Calculated properties

We ran vdW-DF-cx on the neutral nitrogen vacancy (VN) (next to 6 Sc) in YSc2In2N5 (yttrium scandium indium nitride) [R3m, #160] (30-atom supercell, elemental reference states) (remark: doubtful: it includes the strain energy of another functional's geometry) and found that its formation energy is 4.33 eV. We ran GGA-PBEsol on intermetallic W2Mo [I4/mmm, #139] and found that its volume is 15.6 Å³ per atom. When InGa2Al3P6 (indium gallium aluminum phosphide) [Cm, #8] is calculated with rev-vdW-DF2, the hole mass (harmonic mean over directions) is 0.269 m_e. When the (100) facet of BaSrCuO3 (barium strontium copper oxide) [C2/m, #12] (13.0-Å-thick slab) is calculated with GGA-PBE, the mean distance to the nearest neighbour is 2.192 Å, the distance between the film's outermost nuclei is 10.52 Å and the shortest distance between two atoms is 1.935 Å. When a (10-10)-cut slab of GaN (gallium nitride) (~14 Å thick) is calculated with HSE06@PBE, the ionization energy is 6.55 eV. We ran r²SCAN on L12 Pt3Fe [Pm-3m] (remark: not the ground state) and found that its density of states within about 0.2 eV of the Fermi level is 0.768 states/eV per atom, its mean Fermi velocity is 4.073 10⁵ m/s, its spin polarisation near the Fermi level is -21.79 % and its largest spin moment on one atom is 3.489 μB. Experimentally, it has an ordered moment of 3.3 μB (Cu3Au type, for Fe, 0 K, saturation moment). When Hg2AsI(11-20) surface [R3m, #160] (9.0-Å-thick slab) is calculated with GGA-PBEsol, the ionization energy is 5.22 eV. When Sn2Sb2SeTe4(010) surface [Cm, #8] (12.2-Å-thick slab) is calculated with r²SCAN, the electron affinity is 4.02 eV.